At the DFT (r2SCAN) level, Ag2Mo2O7 [P-1] shows a bulk elastic modulus of 62 GPa.